CsCoCl3·2H2O (Pcca, No. 54), (001) surface, terminated by 2 H, with 2 Cl beneath by r²SCAN+U => shift of the outer H atoms toward the vacuum, relative to the slab midplane 0.02 Å
Ba2MgIr4Ge4 (Cmcm, No. 63), germanium diffusing interstitially, path: the easiest by r²SCAN on a learned potential's paths => migration barrier 0.59 eV
Mg2Ir2Ge (Immm, No. 71), (011) surface, Ge-terminated, with Ir beneath by r²SCAN => work function Φ 4.34 eV
Sr2Ir (Fm-3m, No. 225), (331) surface, Sr-terminated, with Ir beneath by r²SCAN => work function Φ 2.58 eV
Ruddlesden–Popper Ba3Sn2O7, (001) surface, O-terminated, with Ba beneath, from the bulk band edges by HSE06 => ionization potential 4.76 eV
Ag2Ga2TeS3 (C2, No. 5), silicon dopant on a gallium site by DD-RSH-CAM => transition level ε(+/0) measured from the VBM 2.31 eV, transition level ε(+/0) measured down from the CBM 0.02 eV
AgSbSe2F6 (C2/c, No. 15), (100) surface, AgF2-terminated, with F beneath, from the bulk band edges by HSE06 => ionization potential 8.48 eV
δ′-niobium mononitride (P63/mmc, No. 194), (10-10) surface, Nb-terminated, with 2 N beneath by r²SCAN => directionally averaged tensile surface stress 3.2 N/m